Relaxed structures from a DFT study of interstitial As at the 90° Shockley partial in Si (Fd-3m)

They can include metastable forms and reference structures, such as a clean host or a free molecule. Learned potentials proposed many of the starting structures, and made any amorphous part.

The defect in the dipole's cell (AsSi576, net moment 1 μB), relaxed in r2SCAN:
577
Lattice="18.8602 -18.9094 0.0129 21.0645 18.9094 -0.0214 0 0 15.3992" pbc="T T T"
Si 19.65 -16.152 0.023
Si 21.836 -15.349 0.022
Si 21.743 -12.992 0.013
Si 17.297 -12.207 0.011
Si 23.927 -12.163 0.009
Si 10.55 -9.871 0.008
Si 17.263 -9.842 0.009
Si 23.901 -9.822 0.004
Si 19.488 -9.057 0.008
Si 19.515 -6.697 0.009
Si 8.262 -5.888 0.008
Si 15.069 -5.9 0.004
Si 21.741 -5.907 0.006
Si 28.392 -3.6 -0.004
Si 34.828 -3.639 0.033
Si 8.188 -3.514 0
Si 15.164 -3.534 0.005
Si 21.834 -3.549 0.008
Si 3.691 -2.76 0.022
Si 17.436 -2.76 0.007
Si 24.063 -2.758 0.003
Si 17.726 -0.409 0.015
Si 36.739 -0.415 0.018
Si 1.113 0.397 0.044
Si 19.963 0.395 0.008
Si 34.522 0.354 0.035
Si 20.252 2.745 0.012
Si 7.343 2.789 0.003
Si 13.74 2.894 0.016
Si 29.324 3.433 0.039
Si 22.502 3.542 0.019
Si 15.949 3.605 0.007
Si 29.359 5.828 0.018
Si 16.015 5.94 0
Si 22.616 5.9 0.008
Si 31.611 6.636 -0.003
Si 18.226 6.707 0.001
Si 24.862 6.675 0.017
Si 24.894 9.042 0.005
Si 18.253 9.052 -0.002
Si 20.459 9.847 -0.003
Si 27.13 9.824 0.009
Si 20.43 12.202 -0.005
Si 27.106 12.2 -0.002
Si 16.033 12.934 0.004
Si 22.639 12.992 -0.004
Si 22.549 15.35 -0.003
Si 18.123 16.13 -0.002
Si 3.37 -0.4 0.09
Si 24.382 -0.41 0.063
Si 26.675 0.34 0.104
Si 7.634 0.426 0.075
Si 27.005 2.696 0.053
Si 13.339 0.613 0.266
Si 11.13 0.618 1.26
Si 31.32 0.384 1.637
Si 11.719 -3.43 1.807
Si 10.575 2.87 1.761
Si 16.328 -16.144 1.941
Si 18.529 -15.347 1.946
Si 18.425 -12.992 1.938
Si 25.029 -12.957 1.921
Si 13.955 -12.203 1.936
Si 20.63 -12.208 1.936
Si 20.589 -9.856 1.932
Si 13.921 -9.829 1.928
Si 27.19 -9.813 1.898
Si 22.793 -9.067 1.931
Si 29.407 -9.082 1.91
Si 9.434 -9.049 1.938
Si 16.154 -9.044 1.939
Si 29.406 -6.759 1.911
Si 16.175 -6.675 1.941
Si 22.806 -6.726 1.93
Si 9.437 -6.644 1.927
Si 25.015 -5.97 1.916
Si 31.617 -6.028 1.901
Si 18.418 -5.903 1.938
Si 11.688 -5.83 1.868
Si 31.6 -3.712 1.872
Si 25.05 -3.641 1.918
Si 18.514 -3.543 1.944
Si 27.249 -2.937 1.927
Si 20.762 -2.755 1.939
Si 33.724 -2.804 1.937
Si 14.054 -2.705 1.91
Si 20.989 -0.401 1.948
Si 23.234 0.4 1.935
Si 37.764 0.412 1.942
Si 23.596 2.743 1.944
Si 30.661 2.667 1.884
Si 4.082 2.761 1.938
Si 16.961 2.751 1.935
Si 19.186 3.544 1.937
Si 32.88 3.522 1.916
Si 6.232 3.61 1.907
Si 12.708 3.732 1.919
Si 19.296 5.898 1.928
Si 25.983 5.875 1.94
Si 32.797 5.89 1.918
Si 12.734 6.04 1.922
Si 14.948 6.741 1.924
Si 21.52 6.695 1.93
Si 8.346 6.772 1.857
Si 28.269 9.023 1.931
Si 14.955 9.07 1.921
Si 21.559 9.054 1.925
Si 17.16 9.834 1.924
Si 23.783 9.844 1.926
Si 17.134 12.172 1.926
Si 23.762 12.208 1.924
Si 19.32 12.987 1.92
Si 25.985 13.005 1.924
Si 19.232 15.339 1.919
Si 21.416 16.143 1.921
Si 21.122 18.505 1.94
Si 4.842 -3.537 1.951
Si 7.064 -2.708 1.959
Si 14.521 -0.376 2.01
Si 33.504 -0.434 1.976
Si 4.494 0.415 2.01
Si 16.736 0.397 1.964
Si 25.889 3.504 1.963
Si 28.251 6.623 1.951
Si 27.588 -0.65 2.058
Si 6.803 -0.34 2.113
Si 29.79 -0.712 2.948
Si 11.23 -0.344 3.466
Si 30.431 -2.874 3.698
Si 9.469 3.688 3.696
Si 26.088 -9.076 3.834
Si 12.784 -9.031 3.847
Si 26.085 -6.751 3.845
Si 12.794 -6.634 3.826
Si 28.301 -6.048 3.848
Si 28.298 -3.745 3.838
Si 34.83 -3.597 3.846
Si 10.66 -2.652 3.755
Si 13.68 2.783 3.825
Si 29.399 5.736 3.844
Si 15.992 5.902 3.845
Si 9.452 6.014 3.76
Si 31.626 6.637 3.844
Si 11.644 6.781 3.842
Si 18.243 9.031 3.845
Si 11.642 9.103 3.84
Si 24.912 9.062 3.848
Si 13.854 9.843 3.842
Si 20.449 9.836 3.847
Si 27.154 9.856 3.846
Si 13.838 12.176 3.838
Si 20.423 12.192 3.844
Si 27.151 12.248 3.844
Si 16.029 12.967 3.838
Si 22.628 12.985 3.846
Si 22.533 15.342 3.846
Si 18.132 16.146 3.843
Si 19.652 -16.146 3.876
Si 21.837 -15.344 3.875
Si 15.097 -12.983 3.865
Si 21.737 -12.994 3.864
Si 17.314 -12.199 3.868
Si 23.929 -12.198 3.857
Si 10.553 -9.873 3.86
Si 23.889 -9.856 3.854
Si 17.273 -9.838 3.862
Si 19.495 -9.059 3.86
Si 19.519 -6.701 3.86
Si 15.055 -5.872 3.866
Si 21.74 -5.913 3.858
Si 8.327 -5.809 3.863
Si 21.834 -3.56 3.863
Si 15.122 -3.496 3.873
Si 8.315 -3.393 3.856
Si 3.667 -2.765 3.867
Si 24.058 -2.78 3.856
Si 17.413 -2.747 3.871
Si 3.352 -0.404 3.882
Si 17.692 -0.397 3.934
Si 24.251 -0.426 3.855
Si 36.736 -0.398 3.873
Si 26.472 0.32 3.865
Si 1.124 0.406 3.871
Si 13.425 0.424 3.904
Si 19.95 0.397 3.899
Si 34.518 0.428 3.862
Si 27.02 2.639 3.86
Si 20.256 2.746 3.864
Si 34.052 2.764 3.857
Si 7.297 2.894 3.86
Si 29.411 3.266 3.87
Si 22.504 3.544 3.861
Si 15.897 3.55 3.853
Si 36.264 3.566 3.854
Si 22.624 5.907 3.853
Si 18.208 6.682 3.851
Si 24.871 6.689 3.853
Si 7.707 0.604 4.13
Si 29.515 0.131 5.06
Si 9.909 0.609 5.129
Si 10.447 2.854 5.628
Si 31.58 -5.902 5.737
Si 31.538 -3.541 5.697
Si 11.709 -3.44 5.741
Si 33.53 -0.45 5.747
Si 28.254 6.616 5.745
Si 8.36 6.753 5.712
Si 16.33 -16.145 5.811
Si 18.531 -15.35 5.809
Si 18.427 -12.993 5.799
Si 25.026 -12.943 5.797
Si 13.957 -12.196 5.788
Si 20.633 -12.206 5.794
Si 20.592 -9.852 5.789
Si 13.924 -9.825 5.773
Si 27.199 -9.822 5.754
Si 9.433 -9.056 5.784
Si 22.798 -9.061 5.781
Si 29.408 -9.058 5.78
Si 16.157 -9.045 5.785
Si 9.435 -6.654 5.785
Si 16.181 -6.681 5.782
Si 22.814 -6.716 5.785
Si 29.405 -6.734 5.783
Si 18.423 -5.908 5.785
Si 25.024 -5.945 5.774
Si 11.682 -5.837 5.764
Si 4.826 -3.55 5.782
Si 18.522 -3.551 5.785
Si 25.091 -3.61 5.785
Si 27.308 -2.893 5.777
Si 20.767 -2.757 5.788
Si 33.728 -2.805 5.753
Si 7.034 -2.71 5.774
Si 14.014 -2.699 5.822
Si 27.452 -0.568 5.78
Si 21.031 -0.407 5.805
Si 4.324 0.407 5.839
Si 23.261 0.397 5.797
Si 37.791 0.413 5.795
Si 16.944 2.745 5.782
Si 23.6 2.742 5.776
Si 4.081 2.772 5.791
Si 19.176 3.536 5.782
Si 25.889 3.503 5.758
Si 32.883 3.538 5.791
Si 6.238 3.631 5.804
Si 12.658 3.589 5.752
Si 12.703 5.936 5.754
Si 19.293 5.893 5.775
Si 25.985 5.873 5.765
Si 32.801 5.902 5.771
Si 14.916 6.698 5.764
Si 21.518 6.69 5.774
Si 14.939 9.039 5.757
Si 21.557 9.05 5.77
Si 28.27 9.016 5.757
Si 17.147 9.82 5.761
Si 23.781 9.838 5.77
Si 17.127 12.164 5.753
Si 23.756 12.201 5.768
Si 19.317 12.983 5.767
Si 25.976 12.996 5.764
Si 19.234 15.339 5.766
Si 21.421 16.144 5.775
Si 21.166 18.512 5.794
Si 6.532 -0.374 5.892
Si 16.57 0.404 5.857
Si 30.657 2.672 5.86
Si 14.253 -0.337 5.952
Si 31.413 0.418 6.238
Si 9.817 -0.375 7.312
Si 10.41 -2.684 7.598
Si 9.467 3.679 7.587
Si 9.444 6.003 7.638
Si 13.823 12.183 7.645
Si 19.65 -16.151 7.739
Si 21.837 -15.347 7.731
Si 15.075 -13.003 7.721
Si 21.744 -12.99 7.72
Si 17.296 -12.207 7.723
Si 23.928 -12.159 7.715
Si 10.55 -9.873 7.714
Si 17.263 -9.842 7.716
Si 23.903 -9.818 7.708
Si 12.786 -9.058 7.699
Si 19.488 -9.057 7.715
Si 26.11 -9.034 7.681
Si 12.814 -6.672 7.677
Si 19.515 -6.697 7.715
Si 26.132 -6.694 7.695
Si 8.262 -5.889 7.707
Si 15.068 -5.9 7.709
Si 21.741 -5.908 7.712
Si 28.346 -5.927 7.707
Si 21.838 -3.551 7.716
Si 28.404 -3.583 7.719
Si 34.822 -3.64 7.666
Si 8.189 -3.515 7.7
Si 15.164 -3.534 7.709
Si 3.689 -2.76 7.726
Si 17.436 -2.761 7.712
Si 24.067 -2.759 7.708
Si 30.618 -2.833 7.732
Si 17.727 -0.411 7.722
Si 24.32 -0.407 7.718
Si 36.74 -0.412 7.708
Si 19.964 0.395 7.717
Si 26.57 0.378 7.72
Si 34.523 0.354 7.696
Si 20.252 2.744 7.705
Si 26.984 2.713 7.685
Si 34.018 2.694 7.72
Si 7.344 2.791 7.704
Si 13.742 2.893 7.714
Si 29.31 3.433 7.693
Si 22.502 3.54 7.699
Si 36.229 3.541 7.719
Si 15.95 3.604 7.703
Si 29.358 5.827 7.684
Si 16.016 5.939 7.69
Si 22.618 5.899 7.697
Si 31.612 6.635 7.695
Si 11.647 6.748 7.675
Si 18.227 6.708 7.697
Si 24.863 6.673 7.689
Si 24.895 9.04 7.692
Si 11.644 9.073 7.678
Si 18.252 9.053 7.689
Si 13.847 9.844 7.664
Si 20.46 9.847 7.695
Si 27.132 9.82 7.681
Si 20.429 12.202 7.694
Si 27.108 12.197 7.686
Si 16.028 12.937 7.669
Si 22.638 12.992 7.697
Si 22.547 15.35 7.701
Si 18.117 16.133 7.682
Si 3.369 -0.4 7.809
Si 1.11 0.398 7.782
Si 7.636 0.428 7.778
Si 13.344 0.612 7.967
Si 31.227 -0.619 8.286
Si 11.133 0.616 8.958
Si 11.719 -3.428 9.508
Si 33.349 -0.623 9.476
Si 10.578 2.868 9.459
Si 18.42 -12.998 9.647
Si 25.03 -12.957 9.624
Si 13.893 -12.27 9.642
Si 20.629 -12.202 9.642
Si 13.891 -9.875 9.632
Si 20.598 -9.846 9.636
Si 27.189 -9.815 9.602
Si 16.13 -9.071 9.642
Si 29.402 -9.085 9.617
Si 9.432 -9.047 9.638
Si 22.807 -9.042 9.635
Si 29.399 -6.762 9.622
Si 16.163 -6.694 9.644
Si 22.835 -6.692 9.634
Si 9.437 -6.642 9.629
Si 31.612 -6.062 9.63
Si 18.41 -5.913 9.642
Si 25.051 -5.906 9.622
Si 11.687 -5.828 9.57
Si 31.62 -3.756 9.624
Si 25.133 -3.556 9.628
Si 4.841 -3.544 9.65
Si 18.511 -3.549 9.648
Si 33.775 -2.919 9.616
Si 20.762 -2.756 9.643
Si 27.349 -2.782 9.635
Si 14.053 -2.704 9.611
Si 23.255 0.402 9.643
Si 23.587 2.749 9.626
Si 4.087 2.759 9.642
Si 16.967 2.753 9.632
Si 32.725 3.358 9.632
Si 19.194 3.545 9.636
Si 25.866 3.524 9.615
Si 6.235 3.609 9.609
Si 12.711 3.729 9.617
Si 32.718 5.78 9.62
Si 19.299 5.901 9.625
Si 25.97 5.891 9.619
Si 12.737 6.036 9.619
Si 14.95 6.741 9.607
Si 21.526 6.691 9.627
Si 28.23 6.66 9.608
Si 8.346 6.771 9.559
Si 28.26 9.046 9.611
Si 14.955 9.07 9.592
Si 21.56 9.051 9.622
Si 17.159 9.837 9.612
Si 23.787 9.835 9.622
Si 17.127 12.175 9.605
Si 23.762 12.202 9.622
Si 19.314 12.987 9.616
Si 25.986 12.997 9.619
Si 19.218 15.339 9.614
Si 21.403 16.141 9.621
Si 16.312 -16.163 9.664
Si 18.517 -15.355 9.659
Si 7.062 -2.71 9.658
Si 14.525 -0.375 9.713
Si 21.004 -0.401 9.657
Si 27.572 -0.435 9.656
Si 4.498 0.413 9.72
Si 16.742 0.399 9.669
Si 29.775 0.358 9.739
Si 37.679 0.384 9.684
Si 30.36 2.665 9.668
Si 21.069 18.498 9.661
Si 6.806 -0.343 9.816
Si 11.231 -0.343 11.164
Si 9.471 3.681 11.395
Si 12.772 -9.042 11.546
Si 26.104 -9.044 11.533
Si 26.119 -6.706 11.545
Si 12.79 -6.641 11.525
Si 28.331 -5.964 11.545
Si 30.561 -2.897 11.53
Si 10.659 -2.651 11.455
Si 13.684 2.783 11.524
Si 15.901 3.554 11.548
Si 15.995 5.905 11.536
Si 9.453 6.004 11.458
Si 31.597 6.62 11.545
Si 18.21 6.688 11.548
Si 11.644 6.768 11.54
Si 18.24 9.039 11.542
Si 11.642 9.086 11.537
Si 24.911 9.057 11.55
Si 13.868 9.786 11.533
Si 20.449 9.834 11.545
Si 27.151 9.855 11.545
Si 13.862 12.099 11.527
Si 20.418 12.19 11.541
Si 27.149 12.246 11.543
Si 16.037 12.926 11.542
Si 22.626 12.979 11.544
Si 22.525 15.336 11.544
Si 18.126 16.143 11.546
Si 19.658 -16.15 11.575
Si 21.842 -15.341 11.574
Si 15.045 -13.048 11.564
Si 21.744 -12.988 11.563
Si 17.273 -12.234 11.567
Si 23.936 -12.184 11.557
Si 10.547 -9.882 11.56
Si 17.255 -9.866 11.561
Si 23.904 -9.837 11.553
Si 19.483 -9.069 11.56
Si 19.519 -6.707 11.559
Si 15.049 -5.877 11.565
Si 21.746 -5.904 11.557
Si 8.324 -5.808 11.562
Si 28.369 -3.628 11.551
Si 34.852 -3.65 11.557
Si 15.12 -3.499 11.573
Si 21.851 -3.548 11.56
Si 8.314 -3.394 11.555
Si 3.661 -2.773 11.565
Si 17.41 -2.747 11.571
Si 24.081 -2.748 11.555
As 30.899 -0.537 11.58
Si 3.341 -0.412 11.58
Si 17.703 -0.396 11.639
Si 24.317 -0.395 11.568
Si 36.526 -0.428 11.577
Si 34.151 0.246 11.582
Si 1.108 0.399 11.57
Si 13.426 0.425 11.602
Si 19.969 0.396 11.609
Si 26.549 0.404 11.578
Si 33.935 2.63 11.556
Si 20.264 2.747 11.566
Si 26.941 2.742 11.563
Si 7.3 2.889 11.559
Si 22.516 3.541 11.565
Si 29.237 3.514 11.563
Si 36.171 3.488 11.553
Si 22.626 5.904 11.555
Si 29.327 5.88 11.553
Si 24.874 6.682 11.557
Si 7.714 0.601 11.829
Si 9.913 0.607 12.829
Si 10.449 2.852 13.328
Si 27.193 -9.836 13.448
Si 31.611 -6.07 13.446
Si 31.615 -3.764 13.429
Si 11.708 -3.438 13.439
Si 29.782 0.341 13.43
Si 8.357 6.742 13.406
Si 16.315 -16.166 13.486
Si 18.519 -15.359 13.493
Si 18.422 -13 13.489
Si 25.025 -12.948 13.493
Si 13.892 -12.27 13.482
Si 20.63 -12.204 13.487
Si 13.89 -9.875 13.468
Si 20.597 -9.847 13.484
Si 9.43 -9.052 13.484
Si 16.131 -9.076 13.48
Si 29.396 -9.077 13.47
Si 22.807 -9.045 13.476
Si 29.395 -6.759 13.469
Si 9.434 -6.651 13.483
Si 16.168 -6.702 13.477
Si 22.834 -6.694 13.48
Si 18.414 -5.919 13.48
Si 25.048 -5.903 13.47
Si 11.68 -5.836 13.462
Si 4.825 -3.556 13.481
Si 18.519 -3.557 13.48
Si 25.132 -3.553 13.479
Si 33.764 -2.912 13.492
Si 20.767 -2.757 13.481
Si 27.353 -2.789 13.476
Si 7.032 -2.713 13.471
Si 14.012 -2.697 13.52
Si 21.066 -0.407 13.513
Si 27.577 -0.439 13.501
Si 4.329 0.404 13.527
Si 23.317 0.395 13.525
Si 37.71 0.384 13.456
Si 23.6 2.746 13.501
Si 30.361 2.656 13.459
Si 4.084 2.768 13.485
Si 16.945 2.751 13.482
Si 32.725 3.36 13.476
Si 19.181 3.539 13.483
Si 25.878 3.513 13.52
Si 6.239 3.626 13.501
Si 12.66 3.586 13.451
Si 32.717 5.782 13.472
Si 12.705 5.93 13.453
Si 19.293 5.897 13.475
Si 25.974 5.884 13.495
Si 14.922 6.682 13.465
Si 21.521 6.689 13.478
Si 28.229 6.661 13.495
Si 14.949 9.016 13.461
Si 21.556 9.048 13.471
Si 28.258 9.046 13.48
Si 17.15 9.817 13.471
Si 23.782 9.833 13.474
Si 17.129 12.161 13.473
Si 23.754 12.196 13.468
Si 19.316 12.981 13.468
Si 25.976 12.989 13.467
Si 19.227 15.336 13.47
Si 21.414 16.141 13.474
Si 21.116 18.504 13.473
Si 6.535 -0.378 13.585
Si 16.568 0.409 13.554
Si 33.319 -0.621 13.682
Si 14.251 -0.335 13.651
Si 31.202 -0.625 14.931
Si 9.817 -0.375 15.012
Si 30.616 -2.879 15.329
Si 10.41 -2.684 15.297
Si 9.466 3.676 15.286
Si 9.443 5.999 15.335
Si 15.076 -13.003 15.406
Si 12.786 -9.058 15.393
Si 26.108 -9.041 15.372
Si 12.814 -6.672 15.371
Si 26.128 -6.703 15.386
Si 28.344 -5.942 15.39
Si 34.022 2.695 15.385
Si 36.232 3.541 15.384
Si 11.646 6.744 15.372
Si 11.644 9.067 15.372
Si 13.861 9.798 15.38
Si 13.85 12.121 15.37
